Simulation summary

crystal & symmetry & case & functional & remark & defect formation enthalpy ΔH$_{f}$ [eV] \\
\hline
TiHfN$_{2}$ & Pmmn, #59 & neutral vacancy on the titanium sublattice, 32-atom cell, μ$_{i}$ = μ$_{i}$(pure element) & PW91 & doubtful: it includes the strain energy of another functional's geometry & 2.65 \\
tungstenite (tungsten disulfide) & P6$_{3}$/mmc, #194 & neutral interstitial hydrogen atom, tungsten-rich, 24 atoms/cell & LDA & doubtful: it includes the strain energy of another functional's geometry & 1.42 \\
GeSiO$_{4}$ & P2$_{1}$/c, #14 & neutral silicon-on-germanium antisite, 36-atom cell, μ$_{i}$ = μ$_{i}$(pure element) & r2SCAN & doubtful: it includes the strain energy of another functional's geometry & -2.79 \\
In$_{2}$GeSiO$_{7}$ & Cm, #8 & neutral vacancy on the oxygen sublattice (site 4 of 5), 33-atom cell, μ$_{i}$ = μ$_{i}$(pure element) & PBEsol & - & 5.20 \\
GaAuLi$_{2}$ & F-43m, #216 & neutral lithium-on-gallium antisite, 32-atom cell, μ$_{i}$ = μ$_{i}$(pure element) & vdW-DF-cx & doubtful: it includes the strain energy of another functional's geometry & 0.58 \\
NiCo$_{3}$Si$_{8}$ & I4/mmm, #139 & neutral interstitial oxygen atom, 24-atom cell, μ$_{i}$ = μ$_{i}$(pure element) & PBE & doubtful: it includes the strain energy of another functional's geometry & -0.09 \\
hexagonal HgO & P3121 & neutral Hg vacancy, 24-atom cell, O-rich & PBE+D3(BJ) & - & 2.39 \\
copper(I) oxide (Cu$_{2}$O) & R-3m, #166 & neutral vacancy on the copper sublattice (4-fold site), oxygen-rich, 24 atoms/cell & LDA & doubtful: it includes the strain energy of another functional's geometry & -0.03 \\